[HSE06] defect complex of an oxygen vacancy and an added nitrogen atom near the a-SiO₂/a-InGaZnO₄ heterointerface, 2.2 Å into the amorphous InGaZnO4 from interface 1 (remark: one site in one model; a lower structure may be missing; includes a wider rearrangement of the stack; not checked against measurements): energy gain on capture of a free N atom (positive if bound) without change of the charge state +2 = 2.50 eV
[HISS] defect complex of an oxygen vacancy and an added nitrogen atom near the a-Al₂O₃/a-InGaZnO₄ heterointerface, 0.7 Å into the amorphous InGaZnO4 from interface 2 (remark: one site in one model; not checked against measurements): energy gain on capture of a free N atom (positive if bound) without change of the charge state +1 = 5.03 eV, energy gain on capture of a free N atom (positive if bound) without change of the charge state 0 = 4.84 eV